DFT results

* V_O with added N near the a-SiO2/a-InGaZnO4 interface (model 2), 2.3 Å from interface 1 on the amorphous InGaZnO4 side: DFT (r2SCAN) (remark: one site in one model; the glass itself may hold the carrier; the defect moves or rebonds away from this site; includes a wider rearrangement of the stack; an unsure charge correction; the same calculation in HSE06 missed its lab check) thermodynamic charge-state transition energy (+5/+1) measured from the valence band top of amorphous InGaZnO4 0.93 eV
* oxygen vacancy with incorporated hydrogen near the interface between amorphous Al2O3 and the amorphous InGaZnO4 beneath it, 0.4 Å from interface 2 on the amorphous Al2O3 side: TASK (remark: one site in one model; one charge is only metastable; the passivant doesn't stay bonded at the defect; the defect moves or rebonds away from this site; includes a wider rearrangement of the stack; an unsure charge correction; its depth differs with its charge; the same calculation in HSE06 missed its lab check) thermodynamic charge-state transition energy (+3/+2) measured from the valence band top of amorphous InGaZnO4 4.56 eV, thermodynamic charge-state transition energy (+3/+1) measured from the valence band top of amorphous InGaZnO4 2.69 eV